Computed values

Within GGA-PBEsol, the (100) surface of BaVNiP2 (space group I-4m2) (3.9 Å film) is found to have an electron affinity of 3.93 eV. Within GGA-PBEsol, Ni substituting for Si in Fe5Si3 (space group P63/mcm) (1 in 12) is found to have a density of states within about 0.4 eV of the Fermi level of 0.892 states/eV per atom, a spin polarisation near the Fermi level of -33.90 %, a net spin moment of the cell of 32.34 μB and a largest spin moment on one atom of 2.248 μB. Within evGW0@PBEsol, Rb2PdH2 (space group I4/mmm) is found to have a calculated band gap of 2.08 eV. Pb10TeSSe8 (space group P-1) was studied in MS0 (remark: doubtful: it includes the strain energy of another functional's geometry), where its energy of mixing from Pb5SSe4 and Pb5TeSe4 in the C2/m structure equals 3.366 meV/atom. Within r²SCAN, ZrRuSi (space group Cc) is found to have a lattice constant a of 9.970 Å, a lattice constant b of 11.53 Å and a lattice constant c of 6.689 Å. Within WC, the (110) surface of Ti2TaSn (space group P4/mmm) (4.8 Å film) (remark: doubtful: it includes the strain energy of another functional's geometry) is found to have a surface energy of 1.84 J/m². Within r²SCAN+rVV10, ZrVMn4 (space group F-43m) (remark: doubtful) is found to have a density of states within about 0.4 eV of the Fermi level of 0.795 states/eV per atom, a spin polarisation near the Fermi level of 17.84 % and a largest spin moment on one atom of 2.421 μB. Within HSE06, a (010) slab of PtPd5Cu6 (space group Cmmm) (film 6.3 angstroms in thickness) (remark: doubtful) is found to have a work function of 5.02 eV. Within HSE06, the point defect Va_Ti⁰ in Ti2Cr2C3N (space group R-3m) (32-site supercell, all Δμ = 0 relative to the elemental phases) (remark: doubtful: it includes the strain energy of another functional's geometry) is found to have a formation energy of -0.81 eV. Mg3ZnSeS2Te (space group Pmm2) was studied in SevenNet-0 (machine-learned potential), where its volume equals 25.7 Å³ per atom. Within EV93, the point defect Ag_Ir in Ti4MnIr (space group P4/mmm) (1 in every 4 substituted) (remark: doubtful) is found to have a net spin moment of the cell of 3.304 μB. Within HSE06, a (100) slab of Sc2Ni2Si (space group Immm) (film 3.9 angstroms in thickness) is found to have a work function of 3.70 eV. Within WC, the (110) surface of In2GeS (space group I-42d) (6.3 Å film) (remark: doubtful: it includes the strain energy of another functional's geometry) is found to have a surface energy of 0.53 J/m². The point defect Au_Pt (site 1 of 2) in D024 TiPt3 (1 in every 24 substituted) was studied in r²SCAN, where its substitution energy equals 0.98 eV. A (001) slab of scheelite-type sodium perrhenate (film 8.7 angstroms in thickness) was studied in HSE06@PBE, where its electron affinity equals 4.03 eV. Within r²SCAN, the point defect Va_Zr⁰ (site 1 of 2) in HfZr2TaN4 (space group P3m1) (periodic cell with 32 atoms) is found to have a mean outward shift of the defect site's first shell of neighbours of 0.067 Å and a largest shift of a host atom of 0.078 Å.